{"compound": "wurtzite AlAs", "space_group": "P63mc", "method": "DFT-LDA", "calculated band gap [eV]": 1.59, "measured": "AlAs (zinc blende, F-43m): band gap = 2.15 eV (300 K, indirect)"}
{"compound": "TiAs", "space_group": "P63/mmc", "system": "+1.5% uniaxial deformation along [11-20]", "method": "r2SCAN meta-GGA", "electron-phonon coupling constant λ": 0.199, "electrons' mean free path at 300 K [nm]": 6.314}
{"compound": "Cu2ScAlCl8", "space_group": "C2", "method": "r2SCAN meta-GGA", "volume [Å³/atom]": 25.9}
{"compound": "Sc2PN", "space_group": "P4/mmm", "method": "optB88-vdW", "density of states within about 0.2 eV of the Fermi level [states/eV per atom]": 0.075}
{"compound": "TaPt8", "space_group": "I4/mmm", "system": "-0.8% uniaxial deformation along [100]", "method": "r2SCAN+D3(BJ)-ATM", "volume [Å³/atom]": 15.3}
{"compound": "FeIr7", "space_group": "Fm-3m", "system": "under an applied pressure of 15 GPa", "method": "HISS", "remark": "not the ground state", "volume [Å³/atom]": 13.3}
{"compound": "PbRuTeO6", "space_group": "P312", "system": "under an applied pressure of 10 GPa", "method": "vdW-DF2", "remark": "without LO-TO splitting", "highest zone-center phonon [cm-1]": 620}
{"compound": "tetradymite-type Bi2Te2Se", "space_group": "R-3m", "system": "-3% uniaxial deformation along [1-100]", "method": "DFT-LDA", "calculated smallest direct gap [eV]": 0.250, "measured": "Bi2Te2Se (R-3m): band gap = 0.3 eV (n-type)"}